Calculated properties

crystal; symmetry; functional; result
KMnBr₄; P1̄, no. 2; hybrid DFT (HSE06); sizes of the largest moments within atomic spheres (Mn) 3.96 μB
MoO(HSO₄)(SO₄); P2₁/c, no. 14; hybrid DFT (HSE06); sizes of the largest moments within atomic spheres (Mo) 0.41 μB
Mg₃B₇O₁₃S; I4̄c2, no. 120; hybrid DFT (HSE06); sizes of the largest moments within atomic spheres (S) 0.65 μB
Cs₂Rb(CO₃)₂; C2/m, no. 12; hybrid DFT (HSE06); sizes of the largest moments within atomic spheres (O) 0.12 μB
Na₂PbNiCl₆; R3, no. 146; hybrid DFT (HSE06); sizes of the largest moments within atomic spheres (Ni) 1.70 μB
Ba₇Nb(BO₃)₆; R3̄, no. 148; hybrid DFT (HSE06); sizes of the largest moments within atomic spheres (Nb) 0.52 μB
Sr₃InO; P6₃/mmc, no. 194; hybrid DFT (HSE06); sizes of the largest moments within atomic spheres (In) 0.30 μB
Ac₂FePuO₈; P1̄, no. 2; hybrid DFT (HSE06); "sizes of the largest moments within atomic spheres (Fe) 2.55 μB; sizes of the largest moments within atomic spheres (Pu) 1.13 μB"
Tl₂MnCl₂F₂; I4/mmm, no. 139; hybrid DFT (HSE06); sizes of the largest moments within atomic spheres (Mn) 4.31 μB
Co₂IO₆; P2/m, no. 10; hybrid DFT (HSE06); "sizes of the largest moments within atomic spheres (Co) 3.04 μB; sizes of the largest moments within atomic spheres (O) 0.11 μB"
Ba₃FeSb₂O₉; C2/m, no. 12; hybrid DFT (HSE06); sizes of the largest moments within atomic spheres (Fe) 3.45 μB
Y2CrO5; Pnma; hybrid DFT (HSE06); sizes of the largest moments within atomic spheres (Cr) 1.58 μB
C₁₅H₁₇ClCuN₂O₂; P1̄, no. 2; hybrid DFT (HSE06); sizes of the largest moments within atomic spheres (Cu) 0.69 μB
RbMnIBr2; P21/m; hybrid DFT (HSE06); sizes of the largest moments within atomic spheres (Mn) 4.42 μB
ZnInF₆; R3̄, no. 148; hybrid DFT (HSE06); "sizes of the largest moments within atomic spheres (Zn) 0.32 μB; sizes of the largest moments within atomic spheres (F) 0.17 μB"
Ti₁₇O₂₄N₆; C2, no. 5; hybrid DFT (HSE06); sizes of the largest moments within atomic spheres (Ti) 0.48 μB
Ag₂CoF₆; P4₂/mnm, no. 136; hybrid DFT (HSE06); "sizes of the largest moments within atomic spheres (Co) 3.14 μB; sizes of the largest moments within atomic spheres (Ag) 0.32 μB; sizes of the largest moments within atomic spheres (F) 0.12 μB"
CsRe(CN)₃; Fm3̄m, no. 225; hybrid DFT (HSE06); sizes of the largest moments within atomic spheres (Re) 0.69 μB
FeTiF6; P-1; hybrid DFT (HSE06); sizes of the largest moments within atomic spheres (Fe) 3.48 μB
Ba₂YSb₂; Ibam, no. 72; hybrid DFT (HSE06); sizes of the largest moments within atomic spheres (Y) 0.31 μB
RbAg₂MoBr₈; P1̄, no. 2; hybrid DFT (HSE06); sizes of the largest moments within atomic spheres (Mo) 1.55 μB
K2Co3(P2O7)2·2H2O; P21/c; hybrid DFT (HSE06); sizes of the largest moments within atomic spheres (Co) 2.66 μB
4Ha-NbSe₂; -; hybrid DFT (HSE06); sizes of the largest moments within atomic spheres (Nb) 0.60 μB
johannsenite (CaMnSi₂O₆); -; hybrid DFT (HSE06); sizes of the largest moments within atomic spheres (Mn) 4.23 μB